Computed values

tetragonal GeO2, Sb–Si complex (Sb_{Ge}–Si_{Ge})
functional: r²SCAN
complex binding energy (isolated defects minus complex) for Sb_{Ge}^+ + Si_{Ge}^0 -> (Sb_{Ge}–Si_{Ge})^+: 0.08 eV

bixbyite In2O3 in Ia-3, Ge on In's site next to Sn on In's site
functional: HSE06
complex binding energy (isolated defects minus complex) for Ge_{In}^+ + Sn_{In}^+ -> (Ge_{In}–Sn_{In})^2+: -0.42 eV